diamond cubic elemental silicon [Fd-3m, cubic], V_Si–Sn_Si pair, q = 0, S = 1, approximate D_3d symmetry by HSE06 (remark: the ground state is unsure) → total silicon spin population 2.03 electrons, total tin spin population -0.03 electrons